Computed values

Crystal, Symmetry, Case, Functional, Remark, Result
VAu3, I4/mmm, -, HSE06, not the ground state, electronic density of states near the Fermi level (within about 0.2 eV) 0.342 states/eV per atom; DOS spin polarization near EF 5.79 %; largest atomic spin magnetic moment 2.563 Bohr magnetons
kotulskite (PdTe), -, "+1.5% shear, axes [1-100] and [0001]", WC, -, electronic density of states near the Fermi level (within about 0.2 eV) 0.492 states/eV per atom; mean Fermi speed 5.830 10⁵ m/s
In3Te4, #166, "+6.75% shear, axes [11-20] and [0001]", LDA, -, electronic density of states near the Fermi level (within about 0.2 eV) 0.217 states/eV per atom
Al3CoGe2Sc3, #189, -, HSE06, -, electronic density of states near the Fermi level (within about 0.2 eV) 0.222 states/eV per atom
IrPdPtSi3, #99, at 20 GPa, PBEsol, -, electronic density of states near the Fermi level (within about 0.2 eV) 0.538 states/eV per atom
AuTi4Tl3, #123, -, r²SCAN, -, electronic density of states near the Fermi level (within about 0.2 eV) 0.832 states/eV per atom
Ag3Au3O4, #166, "+3.6% uniaxial deformation along [0001], cell otherwise fixed", LDA, -, electronic density of states near the Fermi level (within about 0.2 eV) 0.751 states/eV per atom
CoGePtSi, #26, "+1.8% shear, axes [001] and [100]", mBEEF, -, electronic density of states near the Fermi level (within about 0.2 eV) 0.194 states/eV per atom
Mn6SnZn, #6, -, HSE06, "doubtful: the cells may be in different spin or electronic states, so their differences needn't come from the stated change", electronic density of states near the Fermi level (within about 0.2 eV) 0.363 states/eV per atom; DOS spin polarization near EF 12.84 %; largest atomic spin magnetic moment 3.840 Bohr magnetons
CuLi7, #65, with the lattice vectors of Ag7Cu, r²SCAN, -, electronic density of states near the Fermi level (within about 0.2 eV) 0.388 states/eV per atom; arithmetic mean of the Voigt and Reuss shear moduli 6.12 GPa; aggregate Young's modulus Y (VRH) 16.79 GPa; Poisson's ratio νH in the Hill approximation 0.371; polycrystalline longitudinal elastic wave velocity vl 4.616 km s⁻¹; shear sound speed (polycrystalline) 2.089 km s⁻¹
Hf3AgCu2Zn3, P-62m, -, PBEsol, -, electronic density of states near the Fermi level (within about 0.2 eV) 0.651 states/eV per atom
Pb2RuTaO6, P4/mmm, +1% biaxial strain in the (110) plane, r²SCAN, -, electronic density of states near the Fermi level (within about 0.2 eV) 0.212 states/eV per atom; DOS spin polarization near EF -94.69 %; largest atomic spin magnetic moment 0.765 Bohr magnetons; strain energy 2.181 meV/atom; mean in-plane stress σ∥ (positive = tensile) 2.833 GPa
Ag4Au5Pd, #10, -, PBEsol, -, electronic density of states near the Fermi level (within about 0.2 eV) 0.305 states/eV per atom; arithmetic mean of the Voigt and Reuss shear moduli 36.77 GPa; aggregate Young's modulus Y (VRH) 102.2 GPa; Poisson's ratio νH in the Hill approximation 0.390; polycrystalline longitudinal elastic wave velocity vl 3.654 km s⁻¹; shear sound speed (polycrystalline) 1.550 km s⁻¹
NiAuPd3Al, P-6m2, on the lattice of NiAuPd3In, AM05, -, electronic density of states near the Fermi level (within about 0.2 eV) 0.546 states/eV per atom
TiIr, P4/mmm, +1.6% uniaxial strain along [110], r²SCAN, -, electronic density of states near the Fermi level (within about 0.2 eV) 0.887 states/eV per atom; mean Fermi speed 4.437 10⁵ m/s; strain energy 2.349 meV/atom; uniaxial stress (tension positive) 3.010 GPa
MoRu5TaW, #8, -, vdW-DF-C09, -, electronic density of states near the Fermi level (within about 0.2 eV) 0.888 states/eV per atom
1T-NbS2, P-3m1, -, mBEEF, -, electronic density of states near the Fermi level (within about 0.2 eV) 0.600 states/eV per atom; mean Fermi speed 4.494 10⁵ m/s
Co2GaNi, #123, with the lattice vectors of Pt2NiGa, SCAN, -, electronic density of states near the Fermi level (within about 0.2 eV) 0.674 states/eV per atom; mean Fermi speed 2.537 10⁵ m/s; DOS spin polarization near EF -51.60 %; largest atomic spin magnetic moment 1.699 Bohr magnetons
Sc4SnSbTe2, P2/m, -, LDA, -, electronic density of states near the Fermi level (within about 0.2 eV) 0.360 states/eV per atom
As3BIn4N2, #160, -, r²SCAN, -, electronic density of states near the Fermi level (within about 0.2 eV) 0.136 states/eV per atom
La2GaTe, R-3m, -, LDA, -, electronic density of states near the Fermi level (within about 0.2 eV) 0.741 states/eV per atom; mean Fermi speed 3.076 10⁵ m/s
CSi2Ti2V2, #8, at 9 GPa, MS1, -, electronic density of states near the Fermi level (within about 0.2 eV) 0.584 states/eV per atom
Ba4PPt, #10, -, r²SCAN, -, electronic density of states near the Fermi level (within about 0.2 eV) 0.623 states/eV per atom
K2TiN2, P-3m1, +1.2% biaxial strain in the (0001) plane, r2SCAN+rVV10, -, electronic density of states near the Fermi level (within about 0.2 eV) 0.465 states/eV per atom; strain energy 2.869 meV/atom; mean in-plane stress σ∥ (positive = tensile) 2.173 GPa
ordered MnSi0.5Ge0.5, #4, +1.6% (001) biaxial strain, PBEsol, -, electronic density of states near the Fermi level (within about 0.2 eV) 0.722 states/eV per atom; DOS spin polarization near EF -39.16 %; largest atomic spin magnetic moment 1.126 Bohr magnetons; strain energy 7.936 meV/atom; mean in-plane stress σ∥ (positive = tensile) 6.429 GPa
AlHf3Mn4, #166, -, rev-vdW-DF2, -, electronic density of states near the Fermi level (within about 0.2 eV) 0.996 states/eV per atom; DOS spin polarization near EF -81.83 %; largest atomic spin magnetic moment 1.929 Bohr magnetons
CaFeGe2Pt, #119, with the lattice vectors of CaCuFeGe2, AM05, -, electronic density of states near the Fermi level (within about 0.2 eV) 0.476 states/eV per atom
CTaZr2, #65, -, r²SCAN, -, electronic density of states near the Fermi level (within about 0.2 eV) 0.524 states/eV per atom; mean Fermi speed 3.863 10⁵ m/s
Co2CrTe4, #12, with the lattice vectors of CrRh2Te4, PBEsol+SOC, -, electronic density of states near the Fermi level (within about 0.2 eV) 0.578 states/eV per atom; largest atomic spin magnetic moment 2.997 Bohr magnetons; maximum absolute local orbital moment 0.036 Bohr magnetons
gamma-N3Nb4, -, "+6.75% shear, axes [001] and [100]", PBEsol, -, electronic density of states near the Fermi level (within about 0.2 eV) 0.373 states/eV per atom; strain energy 16.55 meV/atom; stress in shear 6.867 GPa
Cl6CoRh, #148, at 6 GPa, r²SCAN, "doubtful: the run may have ended in a false, metastable or unconverged electronic or spin state", electronic density of states near the Fermi level (within about 0.2 eV) 0.661 states/eV per atom; DOS spin polarization near EF -37.97 %; largest atomic spin magnetic moment 2.592 Bohr magnetons
LaGdNi4Ga2, P-6m2, at 12 GPa, PBEsol, -, electronic density of states near the Fermi level (within about 0.2 eV) 0.535 states/eV per atom; DOS spin polarization near EF -0.08 %; largest atomic spin magnetic moment 6.931 Bohr magnetons